* tetragonal Ti<sub>2</sub>MoCr<sub>3</sub> (space group P4/mmm, #123): BEEF-vdW volume 13.8 Å³/atom
* tetragonal MnSe (manganese monoselenide) (space group I-4m2, #119), neutral point defect Va<sub>Se</sub>, 32-atom cell, Se-rich: GGA-PBEsol energy of formation 3.39 eV
* Sc3TiN4 (space group Pm-3m): LDA (remark: doubtful: it includes the strain energy of another functional's geometry) formation enthalpy -2.27 eV per atom
* orthorhombic Ti<sub>2</sub>In<sub>2</sub>AgAl<sub>3</sub> (space group Pmmm, #47): PBEsol+DMFT calculated E<sub>gap</sub> 0.00 eV
* tetragonal NbNO (space group I4<sub>1</sub>md, #109): r²SCAN transverse elastic wave velocity in the polycrystal 3.513 km s⁻¹, Debye temperature Θ<sub>D</sub> from the average sound velocity 498.4 K
* tetragonal Sc<sub>8</sub>Ta (space group I4/mmm, #139): r²SCAN volume 23.8 Å³/atom
* Sc<sub>3</sub>Sb<sub>2</sub>Te, film with its surfaces parallel to the (010) planes, about 12 Å thick ({110} on the underlying cubic axes), with Nb for the outermost Sb: r²SCAN near-Fermi-level density of states (DOS, window half-width ≈ 0.2 eV) 1.169 states/eV per atom
* cubic Ca<sub>3</sub>SbBr<sub>3</sub> (space group Pm-3m, #221), point defect Si<sub>Sb</sub>, 1 in 4: TASK total spin magnetic moment of the cell 1 Bohr magnetons, max. atomic spin moment m<sub>s</sub> 0.199 Bohr magnetons
* monoclinic ordered Si<sub>0.5</sub>Ge<sub>1.5</sub>C<sub>3</sub> (space group Cm, #8): MACE-MPA-0 (machine-learned potential) volume 10.8 Å³/atom
* triclinic ordered PbSnS<sub>1.5</sub>Te<sub>0.5</sub> (space group P-1, #2), (100) surface plane, 13.8 Å film: r²SCAN (remark: doubtful: the cells may differ in a second way, such as a distortion that only some of them made, so their differences needn't come from the stated change) mean NN distance 2.745 Å
* cubic PtAg<sub>3</sub> (space group Pm-3m, #221), point defect Cu<sub>Pt</sub>, 1 in 8: MACE-MPA-0 (machine-learned potential) substitutional energy 0.28 eV
* tetragonal TiVAl<sub>2</sub> (space group P4/mmm, #123), (110) surface plane, 5.8 Å film: r²SCAN (remark: doubtful) calculated E<sub>gap</sub> 0.00 eV